Simulation summary

With r²SCAN+rVV10, we obtain for a Mo atom (bonded to 6 C) of intact adsorbed Mo(CO)6 on bare Pt(111) (coverage 0.94 per nm²) (remark: at best metastable, as a reacted form is lower) a min. Mo-C bond distance of 2.00 Å, a maximum bond distance r_max(Mo–C) of 2.30 Å and a z coordinate relative to the highest non-hydrogen atom of the slab without adsorbate of 2.5 Å.